Simulation summary

| Formula | Symmetry | Theory | Computed lowest direct energy gap with spin–orbit effects [eV] |
|---|---|---|---|
| SrBiInCl6 | P-31c, No. 163 | r2SCAN+rVV10 | 2.03 |
| Ca3SnSe4 | Cmmm, No. 65 | r2SCAN+rVV10 | 2.08 |
| YbSiN2 | P21/c, No. 14 | r2SCAN | 0.53 |
| Rb3Ac(BO3)2 | P-3m1, No. 164 | r2SCAN | 3.31 |
| scandium(III) telluride (Sc2Te3) | Fdd2, No. 43 | r2SCAN+rVV10 | 0.41 |
| KNaHgS2 | Cmme | r2SCAN+rVV10 | 2.46 |
| Ba2SnP2 | P21/c, No. 14 | r2SCAN+rVV10 | 0.58 |
| SrY2Te4 | Cmcm | r2SCAN+rVV10 | 1.06 |
| YBiGeO5 | Pbca, No. 61 | r2SCAN | 3.80 |
| BaAlSbSe4 | P21/m, No. 11 | r2SCAN+rVV10 | 1.89 |
| Ba2HfF8 | Pnma, No. 62 | r2SCAN | 7.64 |
| Cs2ZnSnCl6 | Fm-3m | r2SCAN+rVV10 | 2.89 |
| Cu3Mg2SbO6 | R-3c, No. 167 | r2SCAN | 1.43 |
| Ag2In2SnS6 | C2/m, No. 12 | r2SCAN | 1.31 |
| K2SnTe2S | C2/m, No. 12 | r2SCAN+rVV10 | 0.98 |
| CsKTeF6 | P3, No. 143 | r2SCAN | 5.25 |